the reaction Rh(MeCp)(chd)* → Rh(MeCp)* + chd* on Rh(211) (chd: 1,3-cyclohexadiene) was studied in harmonic transition-state theory on r²SCAN+rVV10//rev-vdW-DF2 (remark: the same calculation in rev-vdW-DF2 missed its lab check on barriers; an adsorbate's ring lies on the surface, and has nearly left its metal; DFT didn't follow the whole path; the slab's lower magnetic state isn't used), where its log10 of the forward rate constant in s⁻¹ at 200 °C equals 11.8, its log10 of the forward rate constant in s⁻¹ at 300 °C equals 12.0, its log10 of the forward rate constant in s⁻¹ at 400 °C equals 12.2 and its log10 of the reverse reaction rate per site in s⁻¹ at unit coverages and 300 °C equals -7.8.
Al(N(CH₃)₂)(Me-amd)(ads) → Al(N(CH₃)₂)(ads) + Me-amd(ads) on RuAl(110) (Al/Ru termination) (Me-amd: N,N'-dimethylacetamidinate) was studied in harmonic transition-state theory on optB88-vdW//rev-vdW-DF2 (remark: the same calculation in rev-vdW-DF2 missed its lab check on barriers), where its log10 of the forward rate constant in s⁻¹ at 200 °C equals 5.5, its log10 of the forward rate constant in s⁻¹ at 300 °C equals 6.7, its log10 of the forward rate constant in s⁻¹ at 400 °C equals 7.5 and its log10 of the reverse reaction rate per site in s⁻¹ at unit coverages and 300 °C equals 10.1.
Within harmonic transition-state theory on r²SCAN+rVV10//rev-vdW-DF2, MoBr₄* + H* → MoBr₃* + HBr* at the Si-terminated (110) facet of Mo₃Si with 14.8 H per nm² already preadsorbed (1.35 nm² surface supercell) (remark: the same calculation in rev-vdW-DF2 missed its lab check on clean surfaces' barriers; the layer rearranges into a higher form than its reference, and a lower one may exist; an adsorbed state may be short-lived; the barrier may be too high, as the path starts above the reactants' lowest state; may be too fast, as any rise to the separated fragments isn't counted) is found to have a log10 k_fwd (s⁻¹ per site, unit coverages) at 200 °C of -9.1, a log10 k_fwd (s⁻¹ per site, unit coverages) at 300 °C of -5.2 and a log10 k_fwd (s⁻¹ per site, unit coverages) at 400 °C of -2.4.
the reaction MoCp(CO)2(NO)* → Mo(CO)2(NO)* + (Cp)* on Mo(321) precovered with 10.8 NH per nm² (1.67 nm² surface supercell) was studied in harmonic transition-state theory on optB88-vdW//rev-vdW-DF2 (remark: the same calculation in rev-vdW-DF2 missed its lab check on clean surfaces' barriers; the surface itself rearranges; an adsorbed state may be short-lived; it may split as it lands; the barrier may be far too high, as the path may not begin at the reactant's lowest pose; only an estimate, as no saddle converged; may be too fast, as any rise to the separated fragments isn't counted), where its log10 of the forward rate constant in s⁻¹ at 200 °C equals -10.8, its log10 of the forward rate constant in s⁻¹ at 300 °C equals -6.7 and its log10 of the forward rate constant in s⁻¹ at 400 °C equals -3.8.